At the DFT (PBEsol) level, a neutral N vacancy (site 1 of 4) in GaAl3N4 [Pm] (32-atom cell, from the pure elements) shows a defect formation energy of 5.49 eV.
At the SevenNet-l3i5 (machine-learned potential) level, a neutral As-on-Ga antisite defect (site 2 of 5) in Al3As8Ga5 [P3m1] (pure-element reservoirs, 48-atom supercell) shows a defect formation energy of 1.09 eV.
According to PET-MAD-S 1.6 (machine-learned potential), a neutral Ag vacancy (site 4 of 4) in Ag6SbSn [Pmm2] (pure-element reservoirs, 32-atom supercell) has a defect formation energy of 0.39 eV.
At the DFT-LDA level, a neutral Sb-on-Cu antisite defect (site 1 of 2) in permingeatite (Cu3SbSe4) (pure-element reservoirs, 32-atom supercell) (remark: doubtful: it includes the strain energy of another functional's geometry) shows a defect formation energy of 1.36 eV.
At the revPBE+D3(BJ) level, a neutral Sb vacancy in Al3As2Sb [I-4m2] (pure-element reservoirs, 30-atom supercell) (remark: doubtful: it includes the strain energy of another functional's geometry) shows a defect formation energy of 3.01 eV.
At the DFT (PBEsol) level, a neutral N-on-C antisite defect in CHf2N3Zr2 [P-6m2] (pure-element reservoirs, 32-atom supercell) shows a defect formation energy of -2.36 eV.
According to optB86b-vdW, a neutral Co-on-Ge antisite defect in Co4GeSi3 [R3] (pure-element reservoirs, 32-atom supercell) (remark: doubtful: it includes the strain energy of another functional's geometry) has a defect formation energy of 1.10 eV.
At the DFT (PBE) level, a neutral native C interstitial in 4H-CSi (32-atom supercell, C-rich conditions) shows a defect formation energy of 6.64 eV.
According to DFT (PBE), a neutral P vacancy (next to 1 Ga and 3 In) in GaIn2P3 [P3m1] (24-atom supercell under +0.5% (0001) biaxial strain ({111} of the parent cubic lattice), pure-element chemical potentials) (remark: doubtful: it includes the strain energy of another functional's geometry) has a defect formation energy of 2.07 eV.
According to MACE-MPA-0 (machine-learned potential), a neutral Al vacancy in AlAs (54-atom supercell, As-rich conditions) has a defect formation energy of 2.32 eV.
At the PET-OMAD-S (machine-learned potential) level, a neutral Sn vacancy in PbSnSeTe [R3m] (28-atom cell, from the pure elements) shows a defect formation energy of 0.92 eV.
At the PET-OMat-S (machine-learned potential) level, a neutral Ag vacancy in AgLi2Sn [Fm-3m] (pure-element reservoirs, 32-atom supercell) shows a defect formation energy of 0.64 eV.
At the rSCAN level, a neutral Te-on-Se antisite defect (site 2 of 3) in Ge2SeTe [Cm] (pure-element reservoirs, 36-atom supercell) (remark: doubtful: it includes the strain energy of another functional's geometry) shows a defect formation energy of 0.33 eV.
According to DFT-LDA, a neutral Se-on-S antisite defect (site 5 of 5) in Mo4S5SeTe2 [P3m1] (pure-element reservoirs, 36-atom supercell) (remark: doubtful: it includes the strain energy of another functional's geometry) has a defect formation energy of 0.63 eV.
At the r2SCAN meta-GGA level, a neutral Nb-on-Ta antisite defect (site 1 of 2) in NbO8Ta2V [Cmm2] (pure-element reservoirs, 24-atom supercell) (remark: doubtful: it includes the strain energy of another functional's geometry) shows a defect formation energy of 0.59 eV.
At the DFT (PBE) level, a neutral Ru vacancy in B20 RuSi (32-atom supercell, Ru-rich conditions) (remark: doubtful: it includes the strain energy of another functional's geometry) shows a defect formation energy of 1.08 eV.
At the DFT (PBE) level, a neutral Mg vacancy in Cd2MgS4Zn [P3m1] (pure-element reservoirs, 32-atom supercell) (remark: doubtful: it includes the strain energy of another functional's geometry) shows a defect formation energy of 5.48 eV.
According to rev-vdW-DF2, a neutral Se vacancy (site 1 of 4) in Bi3S2Sb3Se4 [P3m1] (pure-element reservoirs, 36-atom supercell) has a defect formation energy of 1.66 eV.
According to PBE+D3(BJ), a neutral S-on-Sn antisite (site 3 of 3) in Sn2S3Se [P-1] (24-atom cell, from the pure elements) has a defect formation energy of 2.83 eV.
At the MACE-MPA-0 (machine-learned potential) level, a neutral Nb vacancy (site 1 of 4) in Nb4AsP3 [Pmm2] (32-atom cell, from the pure elements) shows a defect formation energy of 3.03 eV.
According to DFT (PBE), a neutral Ge-on-Sn antisite defect in Ge3N8Sn3 [P-6] (pure-element reservoirs, 28-atom supercell) has a defect formation energy of -0.81 eV.
At the DFT (PBEsol) level, a neutral Zn vacancy (site 2 of 2) in TeZn [P6_3mc] (32-atom supercell, Te-rich conditions) shows a defect formation energy of 1.34 eV.
According to DFT (PBEsol), a neutral H interstitial in SnSi5C6 [P3m1] (48-atom cell, from the pure elements) (remark: doubtful: it includes the strain energy of another functional's geometry) has a defect formation energy of 1.71 eV.
According to PBE+D3(BJ), a neutral In-on-Ga antisite defect (site 2 of 2) in AlAs5Ga2In2 [Cm] (pure-element reservoirs, 30-atom supercell) (remark: doubtful: it includes the strain energy of another functional's geometry) has a defect formation energy of 0.12 eV.
According to SevenNet-l3i5 (machine-learned potential), a neutral Sr-on-Sb antisite defect in CuSbSr [P6_3/mmc] (pure-element reservoirs, 24-atom supercell) has a defect formation energy of 3.54 eV.
At the PET-OMat-S (machine-learned potential) level, a neutral B interstitial in CoPdTe4 [P2/m] (under -1.6% of biaxial strain in the (001) plane ({10-10} on the underlying hexagonal axes), 24-atom cell, from the pure elements) shows a defect formation energy of 2.07 eV.
According to DFT (PBE), a neutral Ga vacancy (4-fold site) in AlGa3Mg2O8 [Cm] (pure-element reservoirs, 28-atom supercell) has a defect formation energy of 8.46 eV.
According to SCAN, a neutral Al-on-Ga antisite defect in Al2GaInO6 [R3] (pure-element reservoirs, 40-atom supercell) (remark: doubtful: it includes the strain energy of another functional's geometry) has a defect formation energy of -3.23 eV.
According to r²SCAN+D3(BJ), a neutral Br vacancy (site 2 of 3) in Br5Cl3Ta2 [Cm] (pure-element reservoirs, 30-atom supercell) (remark: doubtful: it includes the strain energy of another functional's geometry) has a defect formation energy of 2.44 eV.
According to PET-MAD-S 1.6 (machine-learned potential), a neutral Al vacancy in Al2MgS2Se2 [I4_1md] (pure-element reservoirs, 28-atom supercell) has a defect formation energy of 5.59 eV.
At the revPBE+D3(BJ) level, a neutral Br-on-Cl antisite in LiBiCl2Br2 [Cmmm] (24-atom cell, from the pure elements) shows a defect formation energy of 0.28 eV.
At the DFT (PBEsol) level, a neutral Pb vacancy (site 2 of 2) in Ca3La3Pb2 [R-3m] (pure-element reservoirs, 32-atom supercell) shows a defect formation energy of 3.26 eV.